{"compound": "conversion of adsorbed Si₂H₆ and adsorbed chlorine into adsorbed SiH₃SiH₂ and adsorbed HCl on Co/Si-terminated CoSi(100)", "method": "RPBE//rev-vdW-DF2", "activation barrier from reactants adsorbed at infinite separation [eV]": 0.86}
{"compound": "a-InGaZnO₄", "system": "O atom (bonded to 3 Ga; 3.51 Å from the defect) at interstitial H (charge +1; as a hydroxyl; nearest metals Zn at 2.3 Å, Ga at 2.5 Å, Zn at 2.6 Å, Ga at 2.7 Å and Zn at 3.4 Å)", "method": "r²SCAN", "remark": "not checked against measurements; a learned potential made the glass; without the cell's charged background, about 0.2 eV higher per unit of positive charge; with the core hole its sign may differ", "initial-state oxygen 1s core-electron binding energy minus its mean value in the film without defects [eV]": 0.37, "initial-state O 1s core-level binding energy shift relative to the same atom in the defect-free structure [eV]": 0.07}
{"compound": "vacant Si site near the SiO₂/4H-SiC interface, SiO₂ on both polar faces", "system": "1.3 Å from the SiO₂/4H-SiC(0001̄) interface (C face, interface 2), on the SiC side, site bonded to 4 C", "method": "r²SCAN", "remark": "one site in one model; one charge is only metastable; the defect moves or rebonds away from this site; the same calculation in HSE06 missed its lab check", "thermodynamic charge-state transition energy (-1/-2) measured from the valence band top of 4H-SiC [eV]": 3.14}
{"compound": "reaction of SiH(NH₂)₂-NHSiH₃ (H-rich nitride or polysilazane model cluster) with OH⁻ in water to break the Si–N bond", "system": "3 additional explicit water molecules, 1 M etchant, associative mechanism", "method": "ωB97M-V/C-PCM//B3LYP-D4", "remark": "this method missed its lab check; ωB97M-V's Si-N barriers are far below those from measured etch rates", "ΔG‡ at 25 °C (maximum rise in G from the reactants or any prior minimum) [kJ mol⁻¹]": 55.2, "log10 of the pseudo-first-order Eyring rate constant per bond in s⁻¹ at 25 °C and 1 mol/L etchant": 3.1}